Simulation summary

HSE06 gives a V_O–2F complex near the a-SiO2/a-InGaZnO4 interface in model 2 (depth in a-SiO2 = 1.7 Å, relative to interface 1) (remark: one site in one model; shallow levels aren't counted) a stable charge across the gap of amorphous InGaZnO4 of 0.00 e.
r²SCAN gives V_O near the a-HfO2/a-InGaZnO4 interface (depth in a-InGaZnO4 = 1.0 Å, relative to interface 1) (remark: one site in one model; shallow levels aren't counted; includes a wider rearrangement of the stack; a lower structure may be missing) a stable charge across the gap of amorphous InGaZnO4 of 2 e.
HSE06 predicts that substitutional gallium (Ga_Al) near the interface in an amorphous Al2O3-on-InGaZnO4 stack, both layers amorphous (0.3 Å from interface 1 in a-InGaZnO4, coordinated by 5 O) (remark: one site in one model; shallow levels aren't counted) has a stable charge across the gap of amorphous InGaZnO4 of 0.00 e.